Simulation summary

Q: What does r²SCAN give for CoRhP (P4/nmm)?
A: The volume per atom is 11.8 Å³ per atom.

Q: What does GGA-PBEsol give for ZnCd$_2$SSe$_2$ (P3m1)?
A: The formation energy per atom is -0.62 eV/atom.

Task: estimate the r2SCAN+D3(BJ)-ATM result for BeCdO2 (I-42d).
Answer: static relative permittivity 11.4

Q: What does BLYP give for TaNa$_3$O$_4$ (C2/m)?
A: The volume per atom is 12.6 Å³ per atom.